$\mathrm{Se_{C}}$ in 4H-SiC (4H polytype, hexagonal (h) C site, charge +2) was studied in HSE06 (partly with r2SCAN force constants) + T-matrix (remark: not checked against measurements; the defect's scattering is probably a little low; a charged defect's resonance can depend on the cell's size), where its lowest-lying phonon scattering resonance frequency, phase-shift derived, sharp or broad equals 5.4 THz. $\mathrm{As_{i}}$ in 2H-AlN (neutral, 1 unpaired electron) was studied in r2SCAN + T-matrix (remark: not checked against measurements; leaves out scattering by the defect's spin or reorientation), where its lowest-lying phonon scattering resonance frequency, phase-shift derived, sharp or broad equals 3.4 THz.